First-principles data

1. cubic BAs (space group F-43m), Fe_B at the As core of the 90° Shockley partial dislocation, Burgers vector 1/6⟨112⟩, line along ⟨110⟩, glide plane (111), core structure: glide set, with the double-period reconstruction, one defect per 13.5 Å of line: HSE06 on r2SCAN geometries (remark: not checked against measurements) most stable charge state (at the core, Fermi level 46% of the way up the gap) -2 e, most stable charge state (in the bulk, Fermi level 46% of the way up the gap) -1 e, transition level above the bulk valence band (0/-1, in the bulk) 0.58 eV
2. ScAl (space group Pm-3m), Mo on Al's site: optB86b-vdW on r2SCAN geometries (remark: not checked against measurements) solution energy (against bulk Mo and bulk Al) 0.14 eV
3. α-cristobalite SiO2(101) with 4.9 single silanols per nm², band of the O-H stretch of weakly hydrogen-bonded OH bonded to Si (the lower in wavenumber of 2 such; one mode per cell) at the reacting site before the step O-HfI3* + NH3 → O-HfI2(NH2)* + HI (earlier: HfI4 binds at O-H and loses I as HI), 1.6 nm² cell: PBEsol (remark: not checked against measurements) infrared intensity (per cell, field normal to the surface) 150 km/mol
4. bilayer of PtSSe (S-Pt-Se from the bottom) on PtSSe (Se-Pt-S from the bottom) in AcB CaB stacking, stacking listed bottom to top, anions in uppercase: rev-vdW-DF2 (remark: not checked against measurements; sensitive to the choice of valence shells) interlayer spacing between the facing atomic planes 2.692 Å
5. Si(100)-(2×1), with one Cl on each dimer atom, then modified (Cl replaced by F: 0.8 per nm²), recoil ejection of SiF from the surface, kick along the outward normal to the group SiF as a whole, which has 3 Si-Si bonds to the surface and whose Si lies 1.95 Å below the highest atom, 1.18 nm² cell at 0 K: RPBE on r2SCAN geometries (remark: the same calculation in r2SCAN missed its lab check on differences between elements' cohesive energies) frozen-atom removal energy (to take neutral SiF far away with every atom frozen) 5.47 eV
6. Sb diffusing along the (11-21)[1-100] STGB of hcp Ru: r2SCAN (remark: this method missed its lab check) energy of the substitutional Sb above the most stable state of Sb there 0.00 eV, energy of the pair of substitutional Sb and a vacancy on Ru sites above the most stable state of Sb there 1.21 eV
7. amorphous In-Ga mixed oxide with a molar In-to-Ga ratio of 1:5, O atom (bonded to 3 Ga; 2.84 Å from the defect) (the lower in shift of 2 such) at an O vacancy with two H 3.9 and 4.1 Å away (charge 0; as two H on metals; the missing O was bonded to 3 Ga; the metals nearest to the vacant site are Ga at 2.1 Å, Ga at 2.1 Å, Ga at 2.8 Å, Ga at 2.9 Å and Ga at 2.9 Å): r2SCAN (remark: not checked against measurements; a learned potential made the glass; includes a lasting rearrangement of the glass; with the core hole its sign may differ) initial-state O 1s binding-energy shift (relative to its element's mean in the defect-free film) -0.05 eV, initial-state O 1s binding-energy shift (relative to the same atom without the defect) -0.60 eV
8. AuAl2 (space group Fm-3m), Cd migration by the vacancy mechanism, on Al's site, paired with a vacancy of Al: r2SCAN (remark: not checked against measurements; activation energies built on it missed their lab check) migration barrier (in all three dimensions) 1.10 eV, top of the highest hop in which the guest moves (above the lowest guest-vacancy pair) 0.70 eV